Compound & Space group & Case & Theory & Remark & Result \\
\hline
gaseous Al(SiH3) & - & name: (silyl)aluminium & binary-encounter-Bethe (BEB) theory on Hartree-Fock orbitals with an ωB97M-V threshold & not checked against measurements & σ$_{ion}$ (total, electron impact, 8 eV) 0.201 Å²; σ$_{ion}$ (total, electron impact, 10 eV) 1.16 Å²; σ$_{ion}$ (total, electron impact, 12 eV) 1.95 Å²; σ$_{ion}$ (total, electron impact, 15 eV) 3.68 Å²; σ$_{ion}$ (total, electron impact, 20 eV) 5.98 Å²; σ$_{ion}$ (total, electron impact, 30 eV) 8.40 Å² \\
IGZO & P2/m & V$_\text{In}$ center, Ga and Zn ordered in rows, charge -2, spin 1/2, on the In site with 6 O at a mean 2.19 Å, about Cs symmetry, nucleus: Ga with 5 O at 1.87 to 2.19 Å, 3.7 Å from the atom with the most spin, mean of 2 alike & HSE06 & the isotropic part lacks core polarization & A$_{iso}$(⁶⁹Ga) -2.83 MHz; axial hyperfine coupling constant b of ⁶⁹Ga (with A∥ = a + 2b) 0.37 MHz \\
dissociative electron attachment to gas-phase InH$_{2}$(OH$_{2}$) yielding H⁻ and InH(OH$_{2}$) & - & - & r²SCAN-D4//ωB97X-D3(BJ) & not checked against measurements & thermodynamic threshold energy at 0 K 0.96 eV \\
sinoite (disilicon dinitride oxide) & - & Sb$_\text{Si}$ center, lowest-energy configuration for each charge state & HSE06 & the supercell may bias an open shell's anisotropy; not checked against measurements & P$_{min}$ (q = 0), lowest principal value of the elastic dipole tensor P$_{ij}$ (P > 0 for expansion) 3.2 eV; intermediate eigenvalue of the elastic dipole tensor in charge state 0 (positive for lattice expansion) 9.1 eV; largest eigenvalue of the defect force-dipole tensor at charge 0 (positive when the defect expands the lattice) 19.0 eV \\
the reaction cyclo[CH(O)CHCHCHCH]* → cyclo[CCHCH(O)CHCH]* + H* on W(110) & - & - & rev-vdW-DF2 & this method missed its lab check & barrier height from the adsorbed reactant to the transition state 0.78 eV \\
standard-density a-SiO$_{2}$ network prepared by the bond-switch technique & - & one triplet O2 molecule, one cell, at the bottleneck, ring composition Si7O7, d(center–nearest atom, pristine glass) = 2.36 Å, contact d$_{min}$(O···O) = 2.48 Å & r²SCAN+rVV10 & the glass is a bond-switching model; the search can miss sites where the gas takes an electron or reacts & diffusion jump length λ 6.7 Å; Δr$_{max}$ of the glass atoms (initial to final state of the jump) 0.1 Å; hopping barrier for that one jump from its shallower minimum, using coarser settings 0.92 eV; energy barrier for that single jump from its lower-energy side at coarser settings 0.97 eV \\
the aqueous cleavage of the B-O bond of B(OH)2-OPO(OH)2 (a cluster model of borophosphosilicate glass) by F⁻ & - & 3 further explicit waters, etchant at 1 mol/L, associative path & ωB97M-V/C-PCM//B3LYP-D4 & this method missed its lab check & overall free-energy barrier ΔG‡ (25 °C, largest climb from the reactants or any earlier minimum) 36.0 kJ mol⁻¹; base-10 logarithm of the per-bond Eyring rate in s⁻¹ at 25 °C and an etchant concentration of 1 mol L⁻¹ 6.5 \\
V & Im-3m & slip by 1/2[1-11] on (110), under 2% tensile biaxial strain in the plane & PBEsol on r²SCAN geometries & not checked against measurements & unstable stacking fault energy γ$_{usf}$ with relaxation only normal to the slip plane 795 mJ/m² \\